Computed values

formula; symmetry; system; theory; remark; result
ZrO2 (polar orthorhombic Pca2₁) doped with Pb on 3.12% of the cation sublattice and charge-balanced by vacancies on 1.56% of O sites; -; all stresses relaxed to zero, one SQS model Zr31PbO63, homogeneous (not domain-wall) switching with polar and spacer layers swapped; HSE06 on r2SCAN+rVV10 geometries; -; calculated band gap (at the transition state) 4.15 eV
amorphous InGaZnO4; -; "In atom (with a share of the trapped electrons; neighbours O at 2.14 and 2.33 Å; nearest metal Zn at 3.24 Å; 2.86 Å from the defect) at interstitial H (charge -1; as a hydroxyl; nearest metals Ga at 2.3 Å, In at 2.8 Å, In at 2.9 Å, In at 3.2 Å and In at 3.3 Å)"; LAK ΔSCF on r2SCAN geometries; "not checked against measurements; a learned potential made the glass; it may ionize in a larger cell; metals trap two of the electrons, and in HSE06 such forms are almost never as stable as charge +1; without the cell's charged background, about 0.2 eV higher per unit of positive charge"; core-level In 3d binding-energy shift (relative to its element's mean in the defect-free film) -0.70 eV
interstitial H at the asymmetric 52.2° grain boundary (3 -4 0)/(2 -11 10) (Σ75) in bcc Mo; -; site ranked 2 of 210 from the most stable by a learned potential, 0.67 solute atoms per nm²; LAK + Landauer transport; the same calculation in r2SCAN missed its lab check on pure metals' clean boundaries; "specific resistance added to the clean boundary's 0.012 fΩ m²; specific resistance 1.01 fΩ m²; mean electron reflection probability (incident from the (3 -4 0) grain) 53.8 %; mean electron reflection probability (incident from the (2 -11 10) grain) 53.1 %; Landauer conductance per area 0.5289 ×10¹⁵ S/m²"
H-terminated Si(100)-(2×1), one H per surface dimer atom; -; bis(cyclopentadienyl)dimethylhafnium adsorbed, 1.18 nm² supercell, gas pressure 10 Pa; transition-state theory on r2SCAN+rVV10; not checked against measurements; log10 of the equilibrium fractional coverage by the intact molecule, ignoring reactions (250 °C) -9.3
180°-twisted ZrSe2 bilayer with AbC AcB stacking; -; P⊥ = 8 GPa, sites bottom → top, anions uppercase; rev-vdW-DF2; not checked against measurements; "valence band maximum relative to the vacuum above -5.688 eV; conduction band minimum relative to the vacuum above -5.286 eV"
Gd in place of Hf paired with a vacancy of O at the 180° domain wall on (010) in polar orthorhombic (Pca21) Hf0.5Zr0.5O2; -; with the tetragonal pattern reversed and the polar layers in register, which is locally Pbca, cations ordered in planes that alternate along c, charge +1, defect at (0, 0, 0) and (0.25, -0.25, 0.25) of the non-polar parent's cell, 3-fold O site, one defect per 53 Å² of wall; PBEsol on r2SCAN+rVV10 geometries; "not checked against measurements; uncorrected for its images' field, which can attract the wall"; "binding energy to the wall (positive if they attract) 0.046 eV; size of its energy difference between the two domains 0.000 eV"
TaCl5/anatase TiO2(101) adsorption system with a bare substrate; -; adsorbed as the whole molecule, 0.86 per square nanometre; r2SCAN+rVV10; -; "shortest bond from adsorbate Cl to surface Ti 2.62 Å; shortest bond from adsorbate Ta to surface O 1.99 Å; largest change in Ta-Cl bond length on adsorption 0.209 Å"
amorphous oxide with a metal composition of In:Ga:Zn = 1:1:2; -; "In atom (bonded to 6 O; 3.88 Å from the defect) at an O vacancy holding one H (charge -1; as H on metal; the missing O was bonded to 3 In and 1 Zn; nearest metals Zn at 1.9 Å, In at 2.2 Å, In at 2.6 Å, In at 3.1 Å and Zn at 3.7 Å)"; LAK on r2SCAN geometries; "such values missed their lab check, which had only other elements; a learned potential made the glass; metals trap two of the electrons, and in HSE06 such forms are almost never as stable as charge +1; includes a lasting rearrangement of the glass"; quadrupole coupling C_Q of ¹¹⁵In -278 MHz
COOH adsorbed on the MeCp-precovered Ir(111) surface (1.9 MeCp/nm²); -; slab cell with a surface area of 1.61 nm²; rev-vdW-DF2; this method missed its lab check on clean surfaces; formation energy (against H2O(g), CH4(g) and H2(g)) 0.99 eV
gaseous NbBr2; -; name: niobium dibromide; B2GP-PLYP-D3(BJ)//ωB97X-D3(BJ); "not checked against measurements; a ground state's spin is unsure"; "adiabatic electron affinity 1.57 eV; anion vertical detachment energy 1.79 eV"
Co substitutional at the Se site of freestanding single-layer 2H-WSe2; -; -; rev-vdW-DF2; -; most stable charge with Fermi level in mid gap 0.00 e
polar o-phase of HfO2 (Pca2₁); -; (111)-oriented film, -2% biaxial strain; DFT (PBEsol); not checked against measurements; "lattice constant a 5.181 Å; lattice constant b 4.982 Å; lattice constant c 5.010 Å"
hydroxyl-covered α-Al2O3(0001) surface bearing 15.3 bridging OH groups nm⁻²; -; reaction O-H* + Si2H6 → O-SiH3* + SiH4 (first ligand exchange), in-plane supercell area 1.37 nm²; RPBE//r2SCAN+rVV10; "r2SCAN+rVV10 missed its lab check on barriers; a lower path may exist"; "activation barrier (from the adsorbed state) 1.92 eV; transition-state energy (relative to the separated reactants) 2.16 eV; reverse barrier (from the adsorbed products) 0.91 eV; overall barrier (largest rise from any state to a later one, desorption included) 2.16 eV"
gaseous YOCl; -; name: chlorooxoyttrium; PBE0-D3(BJ)//ωB97X-D3(BJ); not checked against measurements; "vertical ionization energy 9.19 eV; adiabatic ionization energy 8.76 eV; vertical electron affinity 1.32 eV; adiabatic electron affinity 1.40 eV; anion vertical detachment energy 1.46 eV"
tetragonal HfSiO4; I4_1/amd, tetragonal; interstitial carbon atom; DD-RSH-CAM; "a lower state may be missing; this method missed its lab check"; "transition level above valence band (-1/-2) 5.91 eV; transition level below conduction band (-1/-2) 2.95 eV"
ZnO (wurtzite), Mg content 66.7% of cation sites; -; (0001) film, +2% epitaxial strain, one Mg32Zn16O48 SQS supercell; r2SCAN+rVV10; not checked against measurements; "static permittivity perpendicular to c (at fixed strain) 6.29; static permittivity along c (at fixed strain) 8.44"
amorphous oxide with a metal composition of In:Ga:Zn = 5:1:3; -; "O atom (neighbours Ga at 1.90 Å (which has 5 O), Zn at 2.16 Å (4 O), In at 2.16 Å (5 O), Zn at 2.17 Å (5 O); 2.49 Å from the defect) at an O vacancy (charge +2; the missing O was bonded to 3 In and 1 Ga; nearest metals In at 2.3 Å, In at 2.3 Å, Ga at 2.5 Å, In at 2.6 Å and In at 3.4 Å), spectral broadening 1 eV, measured ZnO peak used as the energy calibration standard"; LAK with a full core hole on r2SCAN geometries; "such values missed their lab check; a learned potential made the glass"; "onset of the O K-edge absorption (where the cross-section reaches 0.25 Mb) 531.53 eV; centroid of the O K-edge absorption (over 528 to 548 eV) 538.40 eV; peak energy of the O K-edge absorption (1st of 3 peaks) 534.1 eV; peak energy of the O K-edge absorption (2nd of 3 peaks) 537.4 eV; peak energy of the O K-edge absorption (3rd of 3 peaks) 541.6 eV"
bare Cu(111); -; C atom (bonded to 3 H and Si) of intact adsorbed SiH3Me, coverage 1.14 per nm²; RPBE ΔSCF on r2SCAN+rVV10 geometries; its lab check passed, but had no case like this; core-level C 1s binding energy (from the Fermi level, calibrated to one measured line) 284.06 eV
an O vacancy holding one H in amorphous In-Zn oxide (In:Zn = 1:3); -; mean over 9 sites with 1 In + 3 Zn around the site; HSE06 hybrid DFT; "a learned potential made the glass; not checked against measurements; in r2SCAN it would probably ionise first at some sites"; lowest single-hop barrier (charge +1, from H on metal to a hydroxyl) 1.20 eV
(CH3)3CNH2/β-Mo2N(001) (mixed Mo/N termination); -; -; RPBE//rev-vdW-DF2; the same calculation in rev-vdW-DF2 missed its lab check; "adsorption energy (negative if bound) -0.46 eV; formation energy (against CH4(g), NH3(g) and H2(g)) 2.86 eV"
gaseous SiH2(NMe3); -; -; PBE0-D3(BJ); -; "dipole moment 5.20 D; HOMO energy -5.13 eV; calculated HOMO-LUMO gap 4.66 eV; zero-point energy 364.9 kJ/mol; standard entropy at 298 K 341 J/(mol K); harmonic wavenumber of the strongest infrared band 1986 cm-1"
isolated slab with 6 metal-atom layers built from bulk P21/c Hf0.5Zr0.5O2 in the (010) orientation; -; Hf and Zr on alternating planes, each surface covered with 1 NH3 per 27 Å² cell; one-shot HSE06 on r2SCAN+rVV10 orbitals and geometries; not checked against measurements; "surface energy (mean of both faces, relative to the crystal and free NH3 at 0 K) 1.01 J/m²; energy relative to the bulk monoclinic (P21/c) phase and free NH3 at 0 K 278.2 meV per cation; energy change from the bare film (per NH3 taken up, negative if favorable) -0.578 eV"
amorphous Ta2O5 with 4.7 OH per nm²; -; "reaction O-[C5H13O2Si]* + MoO2Cl2 → O-MoOCl2(O[C5H13O2Si])* at a full inhibitor layer of trimethoxy(propyl)silane (bound by Si(nPr)(OMe)3 + H* → SiC5H13O2* + CH4O; 1.6 per nm²), 1.27 nm² cell, gas at 10 Pa"; transition-state theory on rev-vdW-DF2//r2SCAN+rVV10; "not checked against measurements; one patch of a glass that a learned potential made; the slab has a lower form; with estimated vibrations"; log10 of the rate constant of the reaction from the adsorbed state in s⁻¹ (400 °C) 2.5
β-Si3N4(0001) surface with 6.0 NH2 groups and 6.0 NH groups per nm²; -; etch step (*N)2(*NH)Si(SH) + H2O(g) → (*N)2(*NH)Si(OH) + H2S(g) (H2O replacing SH), A_cell = 1.50 nm²; r2SCAN+rVV10; so low a frequency is only rough; lower bound on the transition state's imaginary frequency 171 cm-1